Simulation summary

compound & system & theory & remark & result \\
\hline
low-density a-InGaZnO$_{4}$ (ρ = 5.53 g/cm³) & In atom (bonded to 5 O; 3.18 Å from the defect) at interstitial H (charge -1; as H on metal; nearest metals In at 1.9 Å, In at 2.3 Å, Ga at 3.2 Å, In at 3.2 Å and In at 3.3 Å) & r²SCAN & not checked against measurements; a learned potential made the glass; usually not the lowest form at this charge; without the cell's charged background, about 0.2 eV higher per unit of positive charge; with the core hole its sign may differ & initial-state In 1s binding-energy shift (relative to its element's mean in the defect-free film) -0.17 eV; initial-state In 1s binding-energy shift (relative to the same atom without the defect) -0.05 eV \\
trimethylgallium adsorbed on clean Cu$_{2}$O(111) & coverage 0.81 per nm², reacted: split into GaC2H6 (on O) and CH3O (with O from the surface, unbound), 1 Ga-C bond opened & rev-vdW-DF2//r²SCAN+rVV10 & not checked against measurements; other products may be lower & reactive adsorption energy from the gas (negative if exothermic) -2.11 eV \\